Calculated properties

Compound	System	Theory	Remark	Result
the aqueous cleavage of the Si-O bond of Si(NHSiH3)2(OH)-OSiH3 (a cluster model of silicon oxynitride) by H3PO4	3 further explicit waters, etchant at 1 mol/L, associative path	ωB97M-V/SMD//B3LYP-D4	this method missed its lab check	Δ‡G at 25 °C (greatest increase from the reactants or any preceding local minimum) 59.5 kJ mol⁻¹; log₁₀(k_TST/s⁻¹) per bond (25 °C, [etchant] = 1 M) 2.4; log_10 of the per-bond second-order Eyring rate constant (M⁻¹ s⁻¹) at 25 °C in the dilute limit 2.4
Ge–Si bond cleavage in Ge(SiH3)3-SiH3 (a cluster model of SiGe) by HF in aqueous solution	3 extra explicit H2O, [etchant] = 1 M, direct route, no adduct	PBE0-D3(BJ)/SMD//B3LYP-D4	this method missed its lab check; ωB97M-V's barriers for Ge and SiGe are far above those from measured etch rates	Δ‡G at 25 °C (greatest increase from the reactants or any preceding local minimum) 202.5 kJ mol⁻¹; log₁₀(k_TST/s⁻¹) per bond (25 °C, [etchant] = 1 M) -22.7
aqueous cleavage of the Si-O bond of Si(CH2SiH3)(OH)2-OSiH3 (a cluster model of a low-k film or a silane's monolayer) by HF	3 added explicit waters, c(etchant) = 1 mol/L, associative path instead of the lowest path located	LC-ωPBE-D3(BJ)/SMD//B3LYP-D4	this method missed its lab check	Δ‡G at 25 °C (greatest increase from the reactants or any preceding local minimum) 70.0 kJ mol⁻¹
the aqueous cleavage of the Si-H bond of Si(OSiH3)3-H (a cluster model of silicon's native oxide) by F⁻	3 further explicit waters, etchant at 1 mol/L, associative path	ωB97M-V/C-PCM//B3LYP-D4	this method missed its lab check	Δ‡G at 25 °C (greatest increase from the reactants or any preceding local minimum) 77.6 kJ mol⁻¹; log₁₀(k_TST/s⁻¹) per bond (25 °C, [etchant] = 1 M) -0.8
aqueous cleavage of the Si-Si bond of SiH2-SiH2 in the ring SiH2(SiH2)3 (a cluster model of amorphous silicon) by F⁻	3 added explicit waters, c(etchant) = 1 mol/L, associative path instead of the lowest path located	PBE0-D3(BJ)/SMD//B3LYP-D4	this method missed its lab check	Δ‡G at 25 °C (greatest increase from the reactants or any preceding local minimum) 59.6 kJ mol⁻¹
F⁻ attack on GeH3-H in water with cleavage of the Ge–H bond	3 extra explicit H2O, [etchant] = 1 M, direct route, no adduct	ωB97M-V/SMD//B3LYP-D4	this method missed its lab check; ωB97M-V's barriers for Ge and SiGe are far above those from measured etch rates	Δ‡G at 25 °C (greatest increase from the reactants or any preceding local minimum) 170.6 kJ mol⁻¹; log₁₀(k_TST/s⁻¹) per bond (25 °C, [etchant] = 1 M) -17.1; log_10 of the per-bond second-order Eyring rate constant (M⁻¹ s⁻¹) at 25 °C in the dilute limit -17.1
aqueous cleavage of the Si-O bond of Si(OH)3-OCH3 (a cluster model of deposited SiO2) by water	associative mechanism in pure water, 3 extra explicit H2O, alternative to the lowest-energy path found	ωB97M-V/C-PCM//B3LYP-D4	this method missed its lab check	Δ‡G at 25 °C (greatest increase from the reactants or any preceding local minimum) 99.4 kJ mol⁻¹
oxidation reaction between H2O2(aq) and the silicon-carbon bond of Si(OH)3-CH3 (cluster representation of a low-permittivity organosilicate)	multistep oxidation in 1 M etchant with 3 extra explicit solvent waters	r²SCAN-D4/SMD//B3LYP-D4	this method missed its lab check	Δ‡G at 25 °C (greatest increase from the reactants or any preceding local minimum) 118.5 kJ mol⁻¹; log₁₀(k_TST/s⁻¹) per bond (25 °C, [etchant] = 1 M) -8.0
aqueous oxidation of the Si-H bond of Si(NH2)3-H (a cluster model of hydrogen-rich nitride or polysilazane) by H2O2	multistep oxidation in 1 M etchant with 3 extra explicit solvent waters	ωB97M-V/C-PCM//B3LYP-D4	this method missed its lab check; probably overstates the barrier, as another protonated group would leave first	Δ‡G at 25 °C (greatest increase from the reactants or any preceding local minimum) 71.8 kJ mol⁻¹; log₁₀(k_TST/s⁻¹) per bond (25 °C, [etchant] = 1 M) 0.2
Ge-Ge scission by H2O(l) (Ge model cluster: GeH(OH)2-GeH3)	neat H₂O, direct path not via an adduct, 3 added explicit H₂O	LC-ωPBE-D3(BJ)/SMD//B3LYP-D4	this method missed its lab check; ωB97M-V's barriers for Ge and SiGe are far above those from measured etch rates	Δ‡G at 25 °C (greatest increase from the reactants or any preceding local minimum) 159.9 kJ mol⁻¹; log10 of the Eyring rate constant per bond (s⁻¹) in pure water at 25 °C -15.2
the aqueous cleavage of the In-N bond of In(OH)2(H2O)-NH2 (a cluster model of InN) by HCl	3 further explicit waters, etchant at 1 mol/L, its parts already together, a path on which the metal first binds the new group	ωB97M-V/C-PCM//B3LYP-D4	this method missed its lab check; the metal has fewer neighbors than in many solids, so may react far more easily than its film; the metal may hold too few waters; ωB97M-V's barriers on metals are below measured ones	Δ‡G at 25 °C (greatest increase from the reactants or any preceding local minimum) 49.2 kJ mol⁻¹; log10 of the Eyring rate constant per bond (s⁻¹) at 25 °C and 1 M preassociated etchant 4.2
Sn-O cleavage by aqueous acetic acid in a Sn(OH)3-OSn(OH)3 cluster representing SnO2	3 additional explicit waters, etchant concentration 1 mol L⁻¹, via initial coordination of the entering ligand to the metal, not the lowest route located	ωB97M-V/C-PCM//B3LYP-D4	this method missed its lab check; the metal has fewer neighbors than in many solids, so may react far more easily than its film; the metal may hold too few waters; ωB97M-V's barriers on metals are below measured ones; forms with a further bridge, which can be much lower, were left out	Δ‡G at 25 °C (greatest increase from the reactants or any preceding local minimum) 55.2 kJ mol⁻¹
aqueous cleavage of the Ge-Si bond of Ge(OSiH3)3-SiH3 (a cluster model of SiGe under its native oxide) by HF	explicit solvation by 3 further H2O, 1 mol/L etchant, second pathway other than the lowest identified, proceeding associatively	r²SCAN-D4/SMD//B3LYP-D4	this method missed its lab check; ωB97M-V's barriers for Ge and SiGe are far above those from measured etch rates	Δ‡G at 25 °C (greatest increase from the reactants or any preceding local minimum) 173.0 kJ mol⁻¹
reaction Si(SiH3)2(OH)-SiH3 + F⁻ (Si-Si cleavage, aqueous, Si cluster model)	3 added explicit waters, c(etchant) = 1 mol/L, along the associative path	ωB97M-V/SMD//B3LYP-D4	this method missed its lab check	Δ‡G at 25 °C (greatest increase from the reactants or any preceding local minimum) 67.9 kJ mol⁻¹; log₁₀(k_TST/s⁻¹) per bond (25 °C, [etchant] = 1 M) 0.9; log_10 of the per-bond second-order Eyring rate constant (M⁻¹ s⁻¹) at 25 °C in the dilute limit 0.9
the aqueous cleavage of the Si-O bond of Si(OH)2-O in the ring Si(OH)2O(SiH2O)4 (a cluster model of SiO2) by H3PO4	3 further explicit waters, etchant at 1 mol/L, associative path	ωB97M-V/SMD//B3LYP-D4	this method missed its lab check	Δ‡G at 25 °C (greatest increase from the reactants or any preceding local minimum) 64.5 kJ mol⁻¹; log₁₀(k_TST/s⁻¹) per bond (25 °C, [etchant] = 1 M) 1.5; log_10 of the per-bond second-order Eyring rate constant (M⁻¹ s⁻¹) at 25 °C in the dilute limit 1.5
aqueous cleavage of the Si-H bond of Si-H at a corner of a ten-atom cage cut from silicon and capped with H, as on a (111) face (a cluster model of silicon) by HF2⁻	3 added explicit waters, c(etchant) = 1 mol/L, along the associative path	PBE0-D3(BJ)/SMD//B3LYP-D4	this method missed its lab check	Δ‡G at 25 °C (greatest increase from the reactants or any preceding local minimum) 121.0 kJ mol⁻¹; log₁₀(k_TST/s⁻¹) per bond (25 °C, [etchant] = 1 M) -8.4
combined attack of HF and H3O⁺ on a Si(OSiH3)2(OH)-OH cluster representing SiO2 with Si–O bond rupture in aqueous medium	extra explicit H2O: 3, etchant: 1 mol/L, preassociated, mechanism: associative, path: alternative to lowest found	DLPNO-CCSD(T)/CBS//B3LYP-D4 plus ωB97M-V/SMD solvation	this method missed its lab check	Δ‡G at 25 °C (greatest increase from the reactants or any preceding local minimum) 79.2 kJ mol⁻¹
the aqueous oxidation of the Ge-Si bond of GeH(OH)2-SiH3 (a cluster model of SiGe) by HO2⁻	3 further explicit waters, etchant at 1 mol/L, multistep oxidation	ωB97M-V/SMD//B3LYP-D4	this method missed its lab check; ωB97M-V's barriers for Ge and SiGe are far above those from measured etch rates	Δ‡G at 25 °C (greatest increase from the reactants or any preceding local minimum) 30.1 kJ mol⁻¹; log₁₀(k_TST/s⁻¹) per bond (25 °C, [etchant] = 1 M) 7.5; log_10 of the per-bond second-order Eyring rate constant (M⁻¹ s⁻¹) at 25 °C in the dilute limit 7.5
Si-N bond breaking in silicon nitride (modeled by the cluster SiF3-NHSiH3) by an aqueous HF/HOAc etchant	3 more waters included explicitly, 1 mol dm⁻³ etchant with its components already associated, proceeds associatively	PBE0-D3(BJ)/SMD//B3LYP-D4	this method missed its lab check; ωB97M-V's Si-N barriers are far below those from measured etch rates	Δ‡G at 25 °C (greatest increase from the reactants or any preceding local minimum) 39.5 kJ mol⁻¹; log10 of the Eyring rate constant per bond (s⁻¹) at 25 °C and 1 M preassociated etchant 5.9
Si–Si bond-breaking reaction in H2O solution between the OH⁻ anion and the SiH-Si backbond of the H-saturated Si9 single-dimer cluster representing the Si(100) surface	3 added explicit waters, c(etchant) = 1 mol/L, along the associative path	ωB97M-V/SMD//B3LYP-D4	this method missed its lab check	Δ‡G at 25 °C (greatest increase from the reactants or any preceding local minimum) 49.3 kJ mol⁻¹; log₁₀(k_TST/s⁻¹) per bond (25 °C, [etchant] = 1 M) 4.1; log_10 of the per-bond second-order Eyring rate constant (M⁻¹ s⁻¹) at 25 °C in the dilute limit 4.1
the aqueous cleavage of the Ge-Ge bond of GeHF2-GeH3 (a cluster model of germanium) by F⁻	3 further explicit waters, etchant at 1 mol/L, associative path	PBE0-D3(BJ)/SMD//B3LYP-D4	this method missed its lab check; B3LYP-D4 and ωB97M-V disagree, so the saddle may be misplaced; ωB97M-V's barriers for Ge and SiGe are far above those from measured etch rates	Δ‡G at 25 °C (greatest increase from the reactants or any preceding local minimum) 130.5 kJ mol⁻¹; log₁₀(k_TST/s⁻¹) per bond (25 °C, [etchant] = 1 M) -10.1
aqueous cleavage of the Si-O bond of Si(OH)-O at a corner of the prism Si6O9, on the edge between its two triangles, whose other corners bear H (a cluster model of SiO2) by H3PO4	3 added explicit waters, c(etchant) = 1 mol/L, along the associative path	r²SCAN-D4/SMD//B3LYP-D4	this method missed its lab check	Δ‡G at 25 °C (greatest increase from the reactants or any preceding local minimum) 78.0 kJ mol⁻¹; log₁₀(k_TST/s⁻¹) per bond (25 °C, [etchant] = 1 M) -0.9
the aqueous cleavage of the Si-N bond of SiH2(NH2)-NHSiH3 (a cluster model of hydrogen-rich nitride or polysilazane) by HF2⁻	3 further explicit waters, etchant at 1 mol/L, associative path	r²SCAN-D4/SMD//B3LYP-D4	this method missed its lab check; probably overstates the barrier, as another protonated group would leave first; ωB97M-V's Si-N barriers are far below those from measured etch rates	Δ‡G at 25 °C (greatest increase from the reactants or any preceding local minimum) 43.4 kJ mol⁻¹; log₁₀(k_TST/s⁻¹) per bond (25 °C, [etchant] = 1 M) 5.2
HF2⁻-mediated Sc–O bond scission in the Sc2O3 model cluster Sc(OH)F(H2O)-OSc(OH)2(H2O) in water	3 additional explicit waters, etchant concentration 1 mol L⁻¹, via initial coordination of the entering ligand to the metal, not the lowest route located	r²SCAN-D4/SMD//B3LYP-D4	this method missed its lab check; the metal has fewer neighbors than in many solids, so may react far more easily than its film; the metal may hold too few waters; ωB97M-V's barriers on metals are below measured ones; forms with a further bridge, which can be much lower, were left out	Δ‡G at 25 °C (greatest increase from the reactants or any preceding local minimum) 47.2 kJ mol⁻¹